Crystal, Theory, Remark, n-type Schottky barrier height [eV], p-type Schottky barrier height [eV]
Im-3m K(110) on P63/m LaBr3(10-10), r²SCAN+rVV10 with HSE06 band edges, this method failed a lab check: a barrier's change between two metals on one substrate, 0.529, 3.87
monoclinic TaSb2 (10-1) contact on cubic Rb2S (111), r²SCAN+rVV10 with HSE06 band edges, this method failed a lab check: a barrier's change between two metals on one substrate, 1.85, 1.11
GaSb (110)/Ca interface, r²SCAN with HSE06 band edges, this method failed a lab check: a barrier's change between two contacts on one III–V crystal; this method failed a lab check: a barrier's change between two nitrides or other such compounds on Si or Ge, 0.348, 0.189
hexagonal Hf (10-10) contact on trigonal La2O2S (01-11), r²SCAN+rVV10 with HSE06 band edges, this method failed a lab check: a barrier's change between two metals on one substrate, 0.397, 3.69
P63/mmc Zn(10-10) on Pnma YScO3(110), r²SCAN+rVV10 with HSE06 band edges, this method failed a lab check: a barrier's change between two metals on one substrate, 2.74, 3.57
α2-Ti3Al (0001) contact on orthorhombic BaTiO3 (100), r²SCAN+rVV10 with HSE06 band edges, this method failed a lab check: a barrier's change between two metals on one substrate, 0.137, 3.38
"bcc Ta (110) contact on monoclinic Al2O3 (100), coincidence cell 2", r²SCAN+rVV10 with HSE06 band edges, this method failed a lab check: a barrier's change between two metals on one substrate, 2.03, 4.61
rock-salt LaBi (100) contact on cubic CdTe (100), r²SCAN+rVV10 with HSE06 band edges, this method failed a lab check: a barrier's change between two metals on one substrate, 0.513, 0.778